## BaTe2 (Pnma), electrons
HSE06 + spin-orbit coupling results
Seebeck coefficient (1e+18 cm⁻³ doping, 600 K): -583 μV/K
Seebeck coefficient (1e+19 cm⁻³ doping, 600 K): -394 μV/K
Seebeck coefficient (1e+20 cm⁻³ doping, 600 K): -201 μV/K
Seebeck coefficient (1e+21 cm⁻³ doping, 600 K): -52 μV/K

## monoclinic CaSnV2O8 (C2/m, no. 12), n-type conduction
r²SCAN + spin-orbit coupling results
Seebeck coefficient (1e+18 cm⁻³ doping, 600 K): -776 μV/K
Seebeck coefficient (1e+19 cm⁻³ doping, 600 K): -577 μV/K
Seebeck coefficient (1e+20 cm⁻³ doping, 600 K): -379 μV/K
Seebeck coefficient (1e+21 cm⁻³ doping, 600 K): -180 μV/K

## hexagonal BaGa2O4 (P6_322, no. 182), n-type conduction
HSE06 + spin-orbit coupling results
Seebeck coefficient (1e+18 cm⁻³ doping, 600 K): -461 μV/K
Seebeck coefficient (1e+19 cm⁻³ doping, 600 K): -267 μV/K
Seebeck coefficient (1e+20 cm⁻³ doping, 600 K): -101 μV/K

## triclinic C4H9NaO7 (P-1, no. 2), n-type conduction
HSE06 + spin-orbit coupling results
Seebeck coefficient (1e+18 cm⁻³ doping, 600 K): -705 μV/K
Seebeck coefficient (1e+19 cm⁻³ doping, 600 K): -507 μV/K
Seebeck coefficient (1e+20 cm⁻³ doping, 600 K): -308 μV/K
Seebeck coefficient (1e+21 cm⁻³ doping, 600 K): -109 μV/K

## RbV3O8 (P21/m), electrons
HSE06 + spin-orbit coupling results
Seebeck coefficient (1e+18 cm⁻³ doping, 600 K): -702 μV/K
Seebeck coefficient (1e+19 cm⁻³ doping, 600 K): -504 μV/K
Seebeck coefficient (1e+20 cm⁻³ doping, 600 K): -305 μV/K
Seebeck coefficient (1e+21 cm⁻³ doping, 600 K): -110 μV/K

## rhombohedral K4PbF6 (R-3c, no. 167), n-type conduction
r²SCAN + spin-orbit coupling results
remark: The electrons are so heavy that they may hop rather than move in bands, which the calculation assumes
Seebeck coefficient (1e+18 cm⁻³ doping, 600 K): -804 μV/K
Seebeck coefficient (1e+19 cm⁻³ doping, 600 K): -605 μV/K
Seebeck coefficient (1e+20 cm⁻³ doping, 600 K): -406 μV/K
Seebeck coefficient (1e+21 cm⁻³ doping, 600 K): -202 μV/K

## Ca6PtO8 (Fm-3m), holes
r²SCAN + spin-orbit coupling results
Seebeck coefficient (1e+18 cm⁻³ doping, 600 K): 776 μV/K
Seebeck coefficient (1e+19 cm⁻³ doping, 600 K): 577 μV/K
Seebeck coefficient (1e+20 cm⁻³ doping, 600 K): 379 μV/K
Seebeck coefficient (1e+21 cm⁻³ doping, 600 K): 176 μV/K

## orthorhombic Rb2SiAs2 (Ibam, no. 72), holes in the valence band
r²SCAN + spin-orbit coupling results
Seebeck coefficient (1e+18 cm⁻³ doping, 600 K): 619 μV/K
Seebeck coefficient (1e+19 cm⁻³ doping, 600 K): 422 μV/K
Seebeck coefficient (1e+20 cm⁻³ doping, 600 K): 234 μV/K
Seebeck coefficient (1e+21 cm⁻³ doping, 600 K): 82 μV/K

## tetragonal ordered Ge0.5Si0.5O2 (I-4, no. 82), holes in the valence band
r²SCAN + spin-orbit coupling results
remark: The holes are so heavy that they may hop rather than move in bands, which the calculation assumes
Seebeck coefficient (1e+18 cm⁻³ doping, 600 K): 924 μV/K
Seebeck coefficient (1e+19 cm⁻³ doping, 600 K): 726 μV/K
Seebeck coefficient (1e+20 cm⁻³ doping, 600 K): 528 μV/K
Seebeck coefficient (1e+21 cm⁻³ doping, 600 K): 329 μV/K

## monoclinic CaGe4O9 (C2, no. 5), holes in the valence band
HSE06 + spin-orbit coupling results
remark: The holes are so heavy that they may hop rather than move in bands, which the calculation assumes
Seebeck coefficient (1e+18 cm⁻³ doping, 600 K): 847 μV/K
Seebeck coefficient (1e+19 cm⁻³ doping, 600 K): 649 μV/K
Seebeck coefficient (1e+20 cm⁻³ doping, 600 K): 450 μV/K
Seebeck coefficient (1e+21 cm⁻³ doping, 600 K): 251 μV/K

## rock-salt MgSe (Fm-3m, no. 225), n-type conduction
r²SCAN + spin-orbit coupling results
Seebeck coefficient (1e+18 cm⁻³ doping, 600 K): -529 μV/K
Seebeck coefficient (1e+19 cm⁻³ doping, 600 K): -333 μV/K
Seebeck coefficient (1e+20 cm⁻³ doping, 600 K): -152 μV/K
Seebeck coefficient (1e+21 cm⁻³ doping, 600 K): -43 μV/K

## Bi3InS6 (R3m), electrons
r²SCAN + spin-orbit coupling results
remark: The undoped crystal's own electrons and holes change the coefficient by 10 μV/K or more up to 10¹⁸ per cm³ at 900 K, and the second set's often at heavier doping and lower temperature too. Those values hang on the gap, and on giving electrons and holes the same relaxation time. r2SCAN usually makes a gap too narrow. HSE06 gives these bands a gap of 0.81 eV
Seebeck coefficient (1e+18 cm⁻³ doping, 600 K): -440 μV/K
Seebeck coefficient (1e+19 cm⁻³ doping, 600 K): -251 μV/K
Seebeck coefficient (1e+20 cm⁻³ doping, 600 K): -80 μV/K

## monoclinic Bi2Te2Se (P2_1/m, no. 11), holes in the valence band
r²SCAN + spin-orbit coupling results
remark: The undoped crystal's own electrons and holes change the coefficient by 10 μV/K or more up to 10¹⁹ per cm³ at 300 K, up to 10²⁰ at 600 K and up to 10²¹ at 900 K, and the second set's often at heavier doping and lower temperature too. Those values, of which some even have their sign reversed, hang on the gap, and on giving electrons and holes the same relaxation time. r2SCAN usually makes a gap too narrow. HSE06 gives these bands a gap of 0.17 eV
Seebeck coefficient (1e+18 cm⁻³ doping, 600 K): -133 μV/K
Seebeck coefficient (1e+19 cm⁻³ doping, 600 K): -112 μV/K
Seebeck coefficient (1e+20 cm⁻³ doping, 600 K): 98 μV/K
Seebeck coefficient (1e+21 cm⁻³ doping, 600 K): 93 μV/K

## orthorhombic Y3WB7 (Cmcm, no. 63), n-type conduction
HSE06 + spin-orbit coupling results
Seebeck coefficient (1e+18 cm⁻³ doping, 600 K): -15 μV/K
Seebeck coefficient (1e+19 cm⁻³ doping, 600 K): -16 μV/K
Seebeck coefficient (1e+20 cm⁻³ doping, 600 K): -23 μV/K
Seebeck coefficient (1e+21 cm⁻³ doping, 600 K): -48 μV/K

## K3PdH5 (P4/mbm), electrons
HSE06 + spin-orbit coupling results
Seebeck coefficient (1e+18 cm⁻³ doping, 600 K): -678 μV/K
Seebeck coefficient (1e+19 cm⁻³ doping, 600 K): -481 μV/K
Seebeck coefficient (1e+20 cm⁻³ doping, 600 K): -291 μV/K
Seebeck coefficient (1e+21 cm⁻³ doping, 600 K): -135 μV/K

## monoclinic SrHg2Sn2 (C2/m, no. 12), n-type conduction
r²SCAN + spin-orbit coupling results
remark: The undoped crystal's own electrons and holes change the coefficient by 10 μV/K or more up to 10²¹ per cm³ at 300 K, up to 10²¹ at 600 K and up to 10²¹ at 900 K, and the second set's often at heavier doping and lower temperature too. Those values hang on the overlap, and on giving electrons and holes the same relaxation time. r2SCAN can close a real gap
Seebeck coefficient (1e+18 cm⁻³ doping, 600 K): -8 μV/K
Seebeck coefficient (1e+19 cm⁻³ doping, 600 K): -8 μV/K
Seebeck coefficient (1e+20 cm⁻³ doping, 600 K): -8 μV/K
Seebeck coefficient (1e+21 cm⁻³ doping, 600 K): -7 μV/K

## CaIr2Ge2 (I4/mmm), electrons
r²SCAN + spin-orbit coupling results
remark: The undoped crystal's own electrons and holes change the coefficient by 10 μV/K or more up to 10²¹ per cm³ at 300 K, up to 10²¹ at 600 K and up to 10²¹ at 900 K, and the second set's often at heavier doping and lower temperature too. Those values hang on the overlap, and on giving electrons and holes the same relaxation time
Seebeck coefficient (1e+18 cm⁻³ doping, 600 K): -1 μV/K
Seebeck coefficient (1e+19 cm⁻³ doping, 600 K): -1 μV/K
Seebeck coefficient (1e+20 cm⁻³ doping, 600 K): -1 μV/K
Seebeck coefficient (1e+21 cm⁻³ doping, 600 K): -1 μV/K

## hexagonal AuInS2 (P6_3/mmc, no. 194), holes in the valence band
r²SCAN + spin-orbit coupling results
remark: The undoped crystal's own electrons and holes change the coefficient by 10 μV/K or more up to 10¹⁸ per cm³ at 900 K, and the second set's often at heavier doping and lower temperature too. Those values hang on the gap, and on giving electrons and holes the same relaxation time. r2SCAN usually makes a gap too narrow. HSE06 gives these bands a gap of 1.82 eV
Seebeck coefficient (1e+18 cm⁻³ doping, 600 K): 729 μV/K
Seebeck coefficient (1e+19 cm⁻³ doping, 600 K): 531 μV/K
Seebeck coefficient (1e+20 cm⁻³ doping, 600 K): 333 μV/K
Seebeck coefficient (1e+21 cm⁻³ doping, 600 K): 141 μV/K

## Cu3AsSe2S2 (C2), electrons
HSE06 + spin-orbit coupling results
Seebeck coefficient (1e+18 cm⁻³ doping, 600 K): -36 μV/K
Seebeck coefficient (1e+19 cm⁻³ doping, 600 K): -213 μV/K
Seebeck coefficient (1e+20 cm⁻³ doping, 600 K): -152 μV/K
Seebeck coefficient (1e+21 cm⁻³ doping, 600 K): -56 μV/K

## rhombohedral ordered Hg0.5Zn0.5O (R-3m, no. 166), holes in the valence band
HSE06 + spin-orbit coupling results
Seebeck coefficient (1e+18 cm⁻³ doping, 600 K): 807 μV/K
Seebeck coefficient (1e+19 cm⁻³ doping, 600 K): 609 μV/K
Seebeck coefficient (1e+20 cm⁻³ doping, 600 K): 411 μV/K
Seebeck coefficient (1e+21 cm⁻³ doping, 600 K): 217 μV/K

## tetragonal LaYCu2O2Te2 (P4mm, no. 99), holes in the valence band
r²SCAN + spin-orbit coupling results
Seebeck coefficient (1e+18 cm⁻³ doping, 600 K): 568 μV/K
Seebeck coefficient (1e+19 cm⁻³ doping, 600 K): 373 μV/K
Seebeck coefficient (1e+20 cm⁻³ doping, 600 K): 201 μV/K
Seebeck coefficient (1e+21 cm⁻³ doping, 600 K): 87 μV/K

## tetragonal WO3 (P-42_1m, no. 113), holes in the valence band
r²SCAN + spin-orbit coupling results
Seebeck coefficient (1e+18 cm⁻³ doping, 600 K): 742 μV/K
Seebeck coefficient (1e+19 cm⁻³ doping, 600 K): 544 μV/K
Seebeck coefficient (1e+20 cm⁻³ doping, 600 K): 346 μV/K
Seebeck coefficient (1e+21 cm⁻³ doping, 600 K): 163 μV/K

## In2Te3 (Cc), holes
HSE06 + spin-orbit coupling results
Seebeck coefficient (1e+18 cm⁻³ doping, 600 K): 512 μV/K
Seebeck coefficient (1e+19 cm⁻³ doping, 600 K): 318 μV/K
Seebeck coefficient (1e+20 cm⁻³ doping, 600 K): 156 μV/K
Seebeck coefficient (1e+21 cm⁻³ doping, 600 K): 62 μV/K

## monoclinic Ba2Ca(PO4)2 (C2/m, no. 12), holes in the valence band
HSE06 + spin-orbit coupling results
remark: The holes are so heavy that they may hop rather than move in bands, which the calculation assumes
Seebeck coefficient (1e+18 cm⁻³ doping, 600 K): 807 μV/K
Seebeck coefficient (1e+19 cm⁻³ doping, 600 K): 608 μV/K
Seebeck coefficient (1e+20 cm⁻³ doping, 600 K): 410 μV/K
Seebeck coefficient (1e+21 cm⁻³ doping, 600 K): 213 μV/K